Computed values

wurtzite SiC, started as wurtzite by GFN1-xTB (tight binding) => energy difference ΔE with respect to the R3m phase 23.86 meV/atom